First-principles data

triclinic In8N4P2SbAs in P1, #1 / r2SCAN meta-GGA / crystallographic density Dx 5.922 g/cm3 / mean nearest-neighbour distance 2.297 angstrom / unit-cell parameter a 6.950 angstrom / unit-cell edge length b 7.736 angstrom / c-axis lattice parameter 7.806 angstrom / average distance from As to its 4 nearest neighbors 2.591 angstrom
triclinic Rb2InBiBr5Cl in P1, #1 / HSE06 hybrid DFT / crystallographic density Dx 3.817 g/cm3 / mean nearest-neighbour distance 2.978 angstrom / unit-cell parameter a 8.330 angstrom / unit-cell edge length b 8.349 angstrom / c-axis lattice parameter 8.205 angstrom / mean nearest-neighbour (NN) separation for chlorine 2.720 angstrom
monoclinic PtPdV6Si2Ge2 in Pm, #6 / r2SCAN meta-GGA / crystallographic density Dx 8.150 g/cm3 / mean nearest-neighbour distance 2.490 angstrom / unit-cell parameter a 5.308 angstrom / unit-cell edge length b 4.056 angstrom / c-axis lattice parameter 7.670 angstrom / β (conventional cell) 93.84 °
orthorhombic Y7Ir2Te2 in Imm2, #44 / r2SCAN meta-GGA / crystallographic density Dx 7.045 g/cm3 / mean nearest-neighbour distance 2.947 angstrom / unit-cell parameter a 3.967 angstrom / unit-cell edge length b 15.74 angstrom / c-axis lattice parameter 9.527 angstrom / average distance from Ir to its 7 nearest neighbors 2.905 angstrom
orthorhombic ZrPt4HgAu3 in Fmm2, #42 / r2SCAN meta-GGA / crystallographic density Dx 17.97 g/cm3 / mean nearest-neighbour distance 2.808 angstrom / unit-cell parameter a 4.238 angstrom / unit-cell edge length b 11.93 angstrom / c-axis lattice parameter 12.16 angstrom / average distance from Au to its 12 nearest neighbors 2.883 angstrom
rhombohedral Fe2RuB3 in R32, #155 / r2SCAN meta-GGA / crystallographic density Dx 7.744 g/cm3 / mean nearest-neighbour distance 2.042 angstrom / unit-cell parameter a 4.711 angstrom / c-axis lattice parameter 8.207 angstrom / average distance from Ru to its 6 nearest neighbors 2.111 angstrom / average distance from Fe to its 6 nearest neighbors 2.070 angstrom
monoclinic Na2ScSbSeS3 in Pm, #6 / DFT (PBEsol) / crystallographic density Dx 3.698 g/cm3 / mean nearest-neighbour distance 2.690 angstrom / unit-cell parameter a 6.786 angstrom / unit-cell edge length b 3.864 angstrom / c-axis lattice parameter 7.011 angstrom / β (conventional cell) 108.7 °
IrCoAl2 in P4/mmm / r2SCAN meta-GGA (remark: doubtful) / crystallographic density Dx 10.09 g/cm3 / mean nearest-neighbour distance 2.518 angstrom / unit-cell parameter a 5.859 angstrom / c-axis lattice parameter 5.848 angstrom / average distance from Ir to its 8 nearest neighbors 2.550 angstrom
orthorhombic MgCo2AsP in Fmm2, #42 / DFT (PBEsol) / crystallographic density Dx 6.088 g/cm3 / mean nearest-neighbour distance 2.341 angstrom / average distance from P to its 5 nearest neighbors 2.205 angstrom / average distance from As to its 5 nearest neighbors 2.304 angstrom
Ru2Cu7PtAl4 in Amm2 / r2SCAN meta-GGA / crystallographic density Dx 8.613 g/cm3 / mean nearest-neighbour distance 2.535 angstrom / unit-cell parameter a 3.825 angstrom / unit-cell edge length b 3.824 angstrom / c-axis lattice parameter 25.05 angstrom / average distance from Cu to its 12 nearest neighbors 2.597 angstrom
tetragonal Ca4InSnGe4 in P4/m, #83 / r2SCAN meta-GGA / crystallographic density Dx 4.689 g/cm3 / mean nearest-neighbour distance 2.822 angstrom / unit-cell parameter a 7.341 angstrom / c-axis lattice parameter 4.497 angstrom / average distance from Ca to its 15 nearest neighbors 3.456 angstrom
monoclinic HgIn2PbI3Cl in Cm, #8 / r2SCAN meta-GGA / crystallographic density Dx 6.018 g/cm3 / mean nearest-neighbour distance 3.171 angstrom / unit-cell parameter a 13.40 angstrom / unit-cell edge length b 4.570 angstrom / c-axis lattice parameter 10.14 angstrom / β (conventional cell) 110.5 °
monoclinic Zr6SiGe5 in C2, #5 / r2SCAN meta-GGA / crystallographic density Dx 7.001 g/cm3 / mean nearest-neighbour distance 2.658 angstrom / unit-cell parameter a 8.581 angstrom / unit-cell edge length b 10.11 angstrom / c-axis lattice parameter 5.420 angstrom / β (conventional cell) 108.8 °
Ni4Bi2Sb2As3P in P1 / r2SCAN meta-GGA / crystallographic density Dx 8.676 g/cm3 / mean nearest-neighbour distance 2.439 angstrom / unit-cell parameter a 6.038 angstrom / unit-cell edge length b 6.039 angstrom / c-axis lattice parameter 6.048 angstrom / average distance from As to its 3 nearest neighbors 2.428 angstrom
monoclinic Ca3Cu3Ga6SnSi2 in C2, #5 / r2SCAN meta-GGA / crystallographic density Dx 5.372 g/cm3 / mean nearest-neighbour distance 2.594 angstrom / unit-cell parameter a 5.892 angstrom / unit-cell edge length b 10.70 angstrom / c-axis lattice parameter 9.294 angstrom / β (conventional cell) 107.5 °
Cd4HgS2Te2Se in Cm / r2SCAN meta-GGA / crystallographic density Dx 5.829 g/cm3 / mean nearest-neighbour distance 2.619 angstrom / unit-cell parameter a 22.83 angstrom / unit-cell edge length b 4.399 angstrom / c-axis lattice parameter 6.179 angstrom / β (conventional cell) 105.7 °